compound  symmetry  case  functional  result
trigonal TcFe₂O₅  P-3c1  couplings: orders-hse06, transition: Néel, kelvin: 300  UppASD on a fit to orders in HSE06  f_max of the magnon dispersion at 300 K 48.9 THz; magnon linewidth at the top of the spin-wave spectrum (300 K) 5.3 THz; Néel point adopted for the spin-dynamics calculation 937 K
Co3Ir  P63/mmc  -  r²SCAN  heat of formation 0.02 eV per atom
hexagonal SnZnK₂  P6₃/mmc  -  r2SCAN+rVV10  atomic volume 32.6 A^3/atom
orthorhombic SnNiLa₂S₆  Pmn2₁  -  r2SCAN+rVV10  heat of formation -1.50 eV per atom
monoclinic ScSi₃N₅  P2₁/m  -  r²SCAN  theoretical density 3.13 g/cm^3; E_compound − E_competing phases 104 meV atom⁻¹; cohesion energy 6.04 eV per atom
monoclinic ZrAs₂O₅  C2/c  -  r2SCAN+rVV10  theoretical density 4.98 g/cm^3; E_compound − E_competing phases 109 meV atom⁻¹; cohesion energy 5.42 eV per atom
monoclinic Fe₂Mn₂Ho₂Si₂BC  C2/m  -  r²SCAN  theoretical density 7.52 g/cm^3; E_compound − E_competing phases 84 meV atom⁻¹; D(EF) 0.34 per eV per atom
tetragonal RuTlO₄  I4₁/a  -  r²SCAN  heat of formation -0.86 eV per atom
orthorhombic Nb₃AgSr₃O₁₁  Cmc2₁  -  r²SCAN  magnetization M 0.00 μB/atom
trigonal ZrGa₂ZnN₄  P3m1  without spin polarization  r²SCAN  heat of formation -0.87 eV per atom
monoclinic SnCoF₇  P2₁  -  r2SCAN+U+rVV10  max. atomic moment 3.11 Bohr magnetons; Js 0.00 T; energy by which FM order is favored over the best competing order -41 meV per magnetic atom
orthorhombic Ni₂FeGe₂As  Pnma  -  r²SCAN  atomic volume 13.6 A^3/atom
orthorhombic UMn₂CdO₆  Ibca  -  r2SCAN+U  shear modulus of elasticity 42 GPa; E 113 GPa
trigonal CrCu₄Se₅  P-3m1  -  r2SCAN+rVV10  theoretical density 6.03 g/cm^3; E_compound − E_competing phases 33 meV atom⁻¹; cohesion energy 3.71 eV per atom; D(EF) 0.43 per eV per atom
orthorhombic MnMoSi  Pnma  double counting: fixed, bands: r2scan, kelvin: 600  r2SCAN+DMFT at 600 K with a fixed double counting, paramagnetic  paramagnetic DMFT band gap 0.0 eV; maximum single-axis long-lived local moment of the paramagnetic phase from DMFT 1.64 Bohr magnetons; maximum DMFT instantaneous local moment √⟨m_z²⟩ 2.43 Bohr magnetons
hexagonal Ga₃Cr₆CN₂  P6₃22  -  r²SCAN  atomic volume 11.7 A^3/atom